Calculated properties

Zn4Au5Hf (P4/mmm), Hg on the Zn site (site 1 of 2), on 1 of 16 sublattice sites / BEEF-vdW (remark: doubtful: it includes the strain energy of another functional's geometry) / substitutional energy: 0.91 eV
AlGaSb2 (C222), neutral Ga antisite on the Al site (site 2 of 2), 24-atom host supercell, chemical potentials taken from the elemental phases / r2SCAN+D4 (remark: doubtful: it includes the strain energy of another functional's geometry) / defect formation enthalpy ΔH_f: 0.06 eV
AlBa2 (I4/mmm), Hg on the Al site, on 1 of 9 sublattice sites / r2SCAN (remark: doubtful) / substitutional energy: -1.08 eV
PtIrMg4Si2 (11-20) (P-6m2), 4.2 Å thick / rMS-RPBEl / mean density of states in a window of roughly ±0.2 eV centred on E_F: 0.557 states/eV per atom
FeMg2BaH8 (P-3m1), neutral H monovacancy (1-fold site), 36-atom simulation cell / AM05+U / net μ_spin per cell: 1 μB / largest on-site spin moment: 0.780 μB
WNb2 (001) (I4/mmm), 9.7 Å thick / HSE03 (remark: doubtful: it includes the strain energy of another functional's geometry) / surface energy γ: 2.67 J/m^2
Cd3SeTe2 (C222), As on the Te site (site 2 of 3), dopant: As, 12.5% / LDA (remark: doubtful) / net μ_spin per cell: 0.207 μB / largest on-site spin moment: 0.086 μB
GaCo3Sc2 (P63/mmc) / HISS (remark: doubtful: it relaxed to a cell whose proportions differ from the given one's by over 8%) / V/N: 13.7 A^3/atom